At the PBEsol level, the band of the Hf-O stretch of O bonded to Hf and Si (mixed with the Si-O stretch of O bonded to Hf and Si; one mode per cell) at the reacting site after the step Hf-O-H* + SiMe3(NMe2) → Hf-O-SiMe3* + HNMe2 (earlier: HfCl4 binds at O-H and loses Cl as HCl, then H2O replaces the grafted group's Cl with OH, releasing HCl (three times)) on hydroxylated α-cristobalite SiO2(101) (single silanols, 4.9 OH/nm²) (1.6 nm² cell) (remark: such values missed their lab check in r2SCAN+rVV10; another conformer than in r2SCAN+rVV10; the product may have lower forms) shows a harmonic wavenumber of 407 cm-1.